## monoclinic Sr2Au6Sn [C2/m]
r2SCAN results
average DOS within approximately ±0.2 eV of the Fermi level: 0.258 states/eV per atom

## trigonal SrPbZn2O2S2 [P3m1], uniaxial strain ε = -1.2% along [11-20]
rev-vdW-DF2 results
median ħω of optical transitions: 5.482 eV
E_strain: 0.756 meV atom⁻¹
tension-positive uniaxial stress: -0.963 GPa

## tetragonal La2Ni4AlSi3 [P-4m2]
PBEsol results
volume per atom: 16.0 Å³ per atom

## Hf4ZrSnN8 [Amm2], -2.4% uniaxial strain along [010]
PBEsol results
E_strain: 12.10 meV atom⁻¹
tension-positive uniaxial stress: -13.62 GPa